tetragonal BiNa₃S₄ (space group I-42m, tetragonal) by PBEsol → theoretical smallest direct gap 1.336 eV
monoclinic Ag₂CdGeSe₂Te₂ (space group C2, monoclinic) by SevenNet-0 (machine-learned potential) (remark: without LO-TO splitting) → highest zone-center phonon 225 cm-1
hexagonal NbPdRu (space group P6₃/mmc, hexagonal) by LDA → theoretical band gap 0.0 eV
tetragonal GePb₄Te₅ (space group I4/mmm, tetragonal) by optB88-vdW → formation energy -0.4 eV/atom